Computed values

formula & system & theory & remark & additional specific resistance due to the solute [fΩ m²] & RA [fΩ m²] & mean reflection coefficient for electrons [%] & conductance per area from the Landauer formula [×10¹⁵ S/m²] \\
\hline
fcc Ir Σ3(112)[1-10] symmetric tilt GB with Mo solute & substituting for Ir, 5.52 solute atoms per nm² & PBEsol + spin-orbit coupling + Landauer transport & the same calculation in r2SCAN missed its lab check on pure metals' clean boundaries; the solute hardly binds there; the solute's site lies off the boundary plane; may not be converged & 0.223 & 0.824 & 61.1 & 0.7410 \\